Calculated properties

With PET-OMAD-S (machine-learned potential), we obtain for Hg₃BeTe₄ (R3m) a volume of 31.4 Å^3/atom. With revTPSS, we obtain for RbNiO6I (P312) a volume of 15.6 Å^3/atom. Calculations on Ba₂Ag₄InPb₃ (P-4m2) with PBEsol yield a ΔHf of -0.29 eV per atom. Calculations on Co₂PdSiO₄ (Fmm2) (+3% biaxial strain in the (001) plane) with r2SCAN (remark: doubtful) yield a unit-cell parameter b of 6.837 angstrom and an out-of-plane strain normal to (001) of -4.543 %. With HSE12s, we obtain for GdYIn₂Al₄ (P4/mmm) a volume of 21.1 Å^3/atom. With HSE06, we obtain for CsYMnCl₆ (P312) a magnetic moment per atom of 0.56 μB/atom. Calculations on BTe (Fmm2) with HSE06+D3 (remark: doubtful: two programs disagree under rev-vdW-DF2) yield a calculated E_gap of 1.96 eV. With MACE-MPA-0 (machine-learned potential), we obtain for NbMnGaC (P-6m2) (remark: without LO-TO splitting) a highest optical phonon frequency at Γ of 597 cm^-1. With rVV10, we obtain for C₁₀H₈N₂S (P-1) (at 3 GPa) (remark: without LO-TO splitting) a highest optical phonon frequency at Γ of 3175 cm^-1. Calculations on AgBiTe2 (R-3m) (started as R-3m) with MS0 yield a calculated E_gap of 0.00 eV. Experiment gives AgBiTe2 (rocksalt (B1), Fm-3m) a band gap of 0.3 eV. Calculations on Ga7P5Sb2 (R3m) (-0.75% biaxial strain in the (10-10) plane) with PBEsol yield an out-of-plane strain normal to (10-10) of 0.617 %. Calculations on La₆UO₁₂ (R-3) with r2SCAN (remark: without LO-TO splitting) yield a highest optical phonon frequency at Γ of 691 cm^-1. With TASK, we obtain for MgZrIrCo (P4/nmm) a magnetic moment per atom of 0.13 μB/atom. With PET-OMat-S (machine-learned potential), we obtain for In₄Al₃N₂P₅ (R3m) a wavenumber of the lowest-lying optical phonon at the Brillouin zone centre (negative if imaginary) of 33.32 cm^-1. With HSE06, we obtain for RbBrCl₂ (R-3m) (+2% biaxial strain in the (0001) plane, other dimensions held) (remark: doubtful) a harmonic mean of the directional hole effective masses of 2.500 m_0. With GW (G₀W₀@r2SCAN), we obtain for C₃H₆CrN₂O₆ (P2₁/m) a calculated lowest direct bandgap of 4.005 eV. With LDA, we obtain for L12 CrPd₃ a magnetic moment per atom of 0.00 μB/atom. With HSE12s, we obtain for FePt₃Cu₂ (P4/mmm) a calculated E_gap of 0.00 eV. Calculations on ScPdGa (P6₃/mmc) with HSE06 yield a density of electronic states g(E) within roughly 0.2 eV on either side of the Fermi level of 0.296 states/eV per atom. With PET-MAD-S 1.6+D3(BJ) (machine-learned potential), we obtain for CBrN (Imm2) a ΔHf of 0.38 eV per atom. Experimentally, CBrN (Pmmn) has a formation enthalpy of 33.58 kcal/mol (298 K). With HSE06, we obtain for ordered Rb₁.₅KLi₀.₅P (R-3m) a calculated lowest direct bandgap of 1.593 eV, a G_Hill of 7.71 GPa, a polycrystalline Young's modulus (Hill) of 19.99 GPa, a C11 of 32.87 GPa, a C12 of 12.94 GPa and a C13 of 4.40 GPa. Calculations on MnCoPt₂Ni₂ (P2/m) with LDA yield a density of electronic states g(E) within roughly 0.2 eV on either side of the Fermi level of 1.414 states/eV per atom, a spin polarization near the Fermi level of 6.41 % and a maximum spin magnetic moment on a single atom of 2.933 μ_B. Calculations on Cr₃FeCo₄ (P2₁/m) with r2SCAN yield a density of electronic states g(E) within roughly 0.4 eV on either side of the Fermi level of 0.978 states/eV per atom and a ΔE relative to the Fmm2 configuration of -0.395 meV atom⁻¹. With SCAN+rVV10, we obtain for La5As4P (I4/mmm) a density of electronic states g(E) within roughly 0.2 eV on either side of the Fermi level of 0.043 states/eV per atom. Calculations on CrPt4 (P-1) (-3.6% biaxial strain in the (100) plane, other dimensions held) with LDA yield a magnetic moment per atom of 0.00 μB/atom. With rev-vdW-DF2, we obtain for Al₆Se₅S (P3m1) a volume of 24.5 Å^3/atom. With SevenNet-0+D3(BJ) (machine-learned potential), we obtain for Ba2Zn2PAsO (Cm) a volume of 21.8 Å^3/atom. Calculations on ordered WTiS₁.₅Te₂.₅ (P3m1) with HSE12s+SOC yield a calculated E_gap of 0.00 eV. With PBEsol, we obtain for ordered Li₀.₅K₀.₅PbCl₃ (R3) a photon energy at which the absorption coefficient reaches 10 μm⁻¹ of 3.671 eV, a power reflection coefficient at 589 nm of 13.38 %, a RI at 589 nm of 2.153, a k at 589 nm of 0.000, a RI at 193 nm of 1.342 and a k at 193 nm of 0.936. With PBEsol, we obtain for AgCd₂AlS₄ (I-42m) a C33 of 79.12 GPa, a C44 of 26.46 GPa, a Poisson's ratio (Hill) of 0.369, a longitudinal sound speed in the polycrystalline material of 4.556 km s⁻¹, a polycrystalline transverse sound velocity of 2.073 km s⁻¹ and a Debye temperature (elastic) of 245.8 K. With vdW-DF2, we obtain for InSiTe₃ (P-31m) (+1% biaxial strain in the (0001) plane) a volume of 36.3 Å^3/atom. Calculations on Ba2La2O5 (P21/c) (-0.75% biaxial strain in the (001) plane) with MGGAC yield a calculated E_gap of 4.49 eV.